DFT results

- Y3Ni4Si4 in I4/mmm: r²SCAN formation energy -0.82 eV/atom
- GaAlTeSe in #69: r²SCAN+D4 formation energy -0.49 eV/atom
- ordered CuI₀.₅Br₀.₅ in #129: r²SCAN+D4 formation energy -0.22 eV/atom
- La₂ThO₅ in #166: r²SCAN formation energy -3.87 eV/atom
- W2O5Cl2 in C2/m: r²SCAN+D4 formation energy -1.98 eV/atom
- Lu₃ScV₄O₁₆ in #115: r²SCAN formation energy -3.21 eV/atom
- cobalt arsenide sulfide in #31: r²SCAN+rVV10 formation energy -0.52 eV/atom
- SrCCl in #164: r²SCAN+rVV10 formation energy -0.89 eV/atom
- barium aluminum sulfide in #66: r²SCAN formation energy -1.74 eV/atom
- ThCuPO in P4/nmm: r²SCAN+rVV10 formation energy -2.21 eV/atom
- ZrCu₂As₂ in #164: r²SCAN formation energy -0.58 eV/atom
- LaGdAc₂O₆ in #6: r²SCAN formation energy -3.62 eV/atom
- Li₂PbZnO₄ in #82: r²SCAN+rVV10 formation energy -1.59 eV/atom
- CsW₂As₂ in #139: r²SCAN formation energy -0.23 eV/atom
- KTlCO₃ in #15: r²SCAN formation energy -1.56 eV/atom
- SmOsIrP2 in P4/nmm: r²SCAN formation energy -0.94 eV/atom